According to DFT (r2SCAN), the rhombohedral Au1 In4 Sb1 (11-20) surface (R-3m, No. 166) (6.9 Å thick film) has a density of states within about 0.2 eV of the Fermi energy of 0.430 states/eV per atom.
According to BEEF-vdW, a neutral vacant copper site (Va(Cu)) (site 1 of 2) in tetragonal Cu6 Pt1 Zn1 (P4/mmm, No. 123) (supercell size: 32 atoms) has a density of states within about 0.4 eV of the Fermi energy of 0.282 states/eV per atom.
At the vdW-DF3-opt2 level, the neutral hydrogen interstitial (H(i)) in orthorhombic Al3 Au2 Hf2 Rh1 Zr1 (Amm2, No. 38) (vs. pure elements, 36 atoms/cell) (remark: doubtful: it includes the strain energy of another functional's geometry) shows an E_form of 0.04 eV.
At the hybrid DFT (HSE06) level, the (110) surface of CaAuInGa (C2/m) (8.2 Å film) (remark: doubtful: it includes the strain energy of another functional's geometry) shows a specific surface energy of 0.92 J/m².
According to DFT-PBEsol, an oxygen substitutional on nitrogen (O(N)) in antiperovskite Sm3InN (1-in-8 replacement) has a density of states within about 0.4 eV of the Fermi energy of 4.154 states/eV per atom, a spin polarization ratio near the Fermi energy of 83.76 %, a total magnetization of the cell of 137.7 μB and a largest local magnetic moment (spin contribution) of 5.382 μB.
At the hybrid DFT (HSE06) level, orthorhombic Ga3 Zn3 Zr2 (Pmmm, No. 47) shows a density of states within about 0.4 eV of the Fermi energy of 0.218 states/eV per atom.
At the DFT-PBEsol level, YMnGe (P4/nmm) shows a cell parameter a of 3.924 Å, a lattice parameter c of 7.130 Å, a crystal density of 6.550 g cm⁻³, an avg. NN distance rNN of 2.621 Å and a closest atom–atom distance of 2.482 Å.
According to hybrid DFT (HSE06), a (10-11) film of Cr2Pd2C (about 7 Å thick (on the ordered crystal's own axes), with Ti for the outermost Cr) has a calculated band gap Eg of 0.00 eV.
At the PBEsol0 level, a bromine substitutional on fluorine (Br(F)) (3-fold site) in orthorhombic Cd2 F5 K1 (Immm, No. 71) (1-in-20 replacement) shows a calculated maximum gap around the Fermi energy of 5.194 eV and a calculated E_LUMO − E_HOMO of 5.194 eV.
At the MS-PBEl level, cubic Co4 Cr3 Ge4 Mn5 (P-43m, No. 215) (remark: doubtful) shows a calculated band gap Eg of 0.00 eV.
At the hybrid DFT (HSE06) level, the orthorhombic Al2 Ca1 Ga1 (0 0 1) surface (Pnma, No. 62) (16.9 Å thick film) shows a WF of 3.70 eV.
At the HISS level, ThCl4 (I41/a) shows a calculated smallest valence-to-conduction band gap at the same k-point of 6.204 eV.
According to hybrid DFT (HSE06), cubic Be1 Cd3 Se4 (P-43m, No. 215) has a cell parameter a of 5.885 Å, a crystal density of 5.394 g cm⁻³, an avg. NN distance rNN of 2.417 Å and a mean Se NN distance of 2.276 Å.
At the DFT-PBEsol level, the (101) surface of YTi2S4I (P4/mmm) (12.4 Å film) shows a WF of 4.78 eV.
According to DFT-PBEsol, trigonal Ba1 Ir2 O9 Sr3 (P-3m1, No. 164) has a formation energy from the elements of -1.92 eV atom⁻¹.
According to PET-OMat-S+D3(BJ) (machine-learned potential), monoclinic Bi2 S1 Se2 (Cm, No. 8) has an isotropic shear modulus μ (Hill approximation) of 18.01 GPa, an E_VRH of 46.10 GPa and an isotropic Poisson ratio (VRH) of 0.280.